Simulation summary

The (11-20) surface of Au2AgPd in P-6m2 (4.3 Å film) was studied in EAM (force field), where its surface formation energy equals 1.30 J/m2.

Within PBE, the (11-20) surface plane of PtTe in R-3m (4.0 Å slab) is found to have a surface formation energy of 0.75 J/m2.

The (100) surface plane of ordered Al0.2Sc0.8N in I4/m (13.9 Å slab) was studied in vdW-DF-C09 (remark: doubtful: it includes the strain energy of another functional's geometry), where its surface formation energy equals 2.21 J/m2.

Within r2SCAN, the (110) surface plane of AlAs (4.1 Å slab) (remark: doubtful: it includes the strain energy of another functional's geometry) is found to have a surface formation energy of 0.69 J/m2.

Within rigid-ion Morse (force field), the (100) surface plane of GeZrO4 in Cmmm (9.8 Å slab) is found to have a surface formation energy of 2.33 J/m2.

Within PBEsol, the (100) surface plane of MnGaGe in P4/nmm (5.9 Å slab) (remark: doubtful: it includes the strain energy of another functional's geometry) is found to have a surface formation energy of 1.49 J/m2.

The (11-20) surface plane of TaNbCN in R3m (6.3 Å slab) was studied in PBEsol, where its surface formation energy equals 3.04 J/m2.

The (11-20) surface plane of ordered AlP0.5Sb0.5 in R3m (6.2 Å slab) was studied in MACE-MPA-0 (machine-learned potential), where its surface formation energy equals 0.53 J/m2.

Within PBE+D4, the (010) surface plane of CuGaAsCl in Cc (11.8 Å slab) (remark: doubtful: it includes the strain energy of another functional's geometry) is found to have a surface formation energy of 0.38 J/m2.

The (010) surface of Ti2SiGe in P-6m2 (7.0 Å film) was studied in r2SCAN (remark: doubtful: it includes the strain energy of another functional's geometry), where its surface formation energy equals 1.78 J/m2.

Within PBEsol, the (001) surface plane of B1 LaS (11.6 Å slab) is found to have a surface formation energy of 0.68 J/m2.

Within PBE, the (100) surface of HfTiGe2Si2 in C2 (6.6 Å film) is found to have a surface formation energy of 1.54 J/m2.

Within MACE-MPA-0 (machine-learned potential), the (100) surface of VWN2 in Imm2 (5.7 Å film) is found to have a surface formation energy of 1.92 J/m2.

Within PET-OMAD-S (machine-learned potential), the (010) surface plane of MgCd2S3 in Imm2 (12.2 Å slab) is found to have a surface formation energy of 0.44 J/m2.

Within PBEsol, the (11-20) surface plane of LiSn2As2 in R-3m (4.0 Å slab) is found to have a surface formation energy of 0.60 J/m2.

Within SevenNet-l3i5 (machine-learned potential), the (11-20) surface plane of ZnGeN2 in P3m1 (9.5 Å slab) is found to have a surface formation energy of 1.01 J/m2.